DFT results

Task: estimate the GGA-PBEsol result for ordered ScSb0.25P0.75 in #221.
Answer: E_f -1.31 eV/atom

Q: What does GGA-PBE give for kotulskite (palladium monotelluride)?
A: The E_f is -0.35 eV/atom.
Experiment gives it a formation enthalpy of -9 kcal/mol (298 K).

Q: What does MACE-MPA-0 (machine-learned potential) give for TiTaGe2 in P4/mmm?
A: The E_f is -0.17 eV/atom.

Task: estimate the PET-OMAD-S (machine-learned potential) result for Cu6AuPt in #225.
Answer: E_f -0.10 eV/atom

Task: estimate the DFT-LDA result for Sb2Al2P3As in P3m1.
Answer: E_f -0.03 eV/atom

Q: What does PBEsol+D3 give for MgCd2S3 in #119?
A: The E_f is -1.03 eV/atom.

Q: What does r²SCAN give for PtS in P42/mmc?
A: The E_f is -0.55 eV/atom.
In the lab, it shows a formation enthalpy of -81.6 kJ/mol (cooperite).

Q: What does GGA-PBEsol give for Ca4SO3 in #221?
A: The E_f is -2.61 eV/atom.

Task: estimate the DFT-LDA result for ZrSiC2 in #160 (remark: doubtful: it includes the strain energy of another functional's geometry).
Answer: E_f 0.04 eV/atom

Task: estimate the PW91 result for Fe3Ag in Pm-3m (remark: doubtful: it includes the strain energy of another functional's geometry).
Answer: E_f 0.36 eV/atom

Q: What does DFT-LDA give for NaP3 in R-3m?
A: The E_f is 0.35 eV/atom.

Q: What does PET-MAD-S 1.6 (machine-learned potential) give for LiLaSi3 in #107?
A: The E_f is -0.34 eV/atom.

Task: estimate the r2SCAN+rVV10 result for chalcopyrite silver gallium telluride (remark: doubtful: it includes the strain energy of another functional's geometry).
Answer: E_f -0.30 eV/atom
As measured, it has a formation enthalpy of -140.2 kJ/mol.

Task: estimate the r²SCAN result for Al2Mo3Ti3 in #155.
Answer: E_f -0.29 eV/atom

Q: What does PET-OMAD-S (machine-learned potential) give for AlGaScN3 in #156?
A: The E_f is -1.17 eV/atom.

Task: estimate the GGA-PBEsol result for ordered Hf0.25Zr0.25Ti0.5N in #119.
Answer: E_f -1.87 eV/atom

Task: estimate the PET-OMAD-S (machine-learned potential) result for ZnTl2Y3 in #164.
Answer: E_f -0.43 eV/atom

Q: What does GGA-PBEsol give for Ta3TiC4 in P4/mmm?
A: The E_f is -0.78 eV/atom.

Task: estimate the r²SCAN result for MoTi2N3 in I4/mmm.
Answer: E_f -1.36 eV/atom

Q: What does DFT-LDA give for Al2PAs in I-42d?
A: The E_f is -0.53 eV/atom.

Q: What does DFT-LDA give for TiZrGe in #160?
A: The E_f is -0.27 eV/atom.

Q: What does GGA-PBE give for AuCuIn2 in P-3m1?
A: The E_f is -0.13 eV/atom.

Q: What does GGA-PBE give for SnAgPd2 in #187?
A: The E_f is -0.13 eV/atom.

Q: What does GGA-PBE give for SrGa2 in P6/mmm (remark: doubtful: it includes the strain energy of another functional's geometry)?
A: The E_f is -0.56 eV/atom.

Task: estimate the r²SCAN result for AgNi in #141 (remark: doubtful: it includes the strain energy of another functional's geometry).
Answer: E_f 0.33 eV/atom

Task: estimate the RPBE result for Ta3VC2 in P3m1.
Answer: E_f -0.58 eV/atom

Q: What does PET-OMAD-S (machine-learned potential) give for rock-salt PbSe in Fm-3m?
A: The E_f is -0.53 eV/atom.
In the lab, it shows a formation enthalpy of -103.2 kJ/mol (clausthalite, 298 K).

Task: estimate the MACE-MPA-0 (machine-learned potential) result for TaHfCN in #123.
Answer: E_f -1.12 eV/atom

Q: What does r²SCAN give for fluorite-type PtGa2 in Fm-3m?
A: The E_f is -0.63 eV/atom.

Task: estimate the GGA-PBEsol result for TiSb2 (titanium diantimonide) in #140.
Answer: E_f -0.47 eV/atom

Task: estimate the PBE+D4 result for Ag3MgLi2 in #164.
Answer: E_f -0.16 eV/atom

Task: estimate the GGA-PBEsol result for ordered KMg0.5Zn0.5F3 in #225.
Answer: E_f -2.94 eV/atom